With r2SCAN, we obtain for a two-dimensional crystal of ordered GaTe0.25Se0.25S0.5 an average nearest-neighbor distance ⟨dNN⟩ of 2.398 Å, a thickness d from the bottommost to the topmost atom of 4.994 Å, a lattice parameter along the a axis of 3.769 Å, a b-axis lattice constant of 6.480 Å and an average distance from the Ga site to its 4 nearest neighbors of 2.449 Å.

With PBE, we obtain for ScCd3Ag4 (space group Im-3m, #229) (on the lattice of Mg3ScAg4) an average nearest-neighbor distance ⟨dNN⟩ of 2.920 Å and an average distance from the Cd site to its 8 nearest neighbors of 2.920 Å.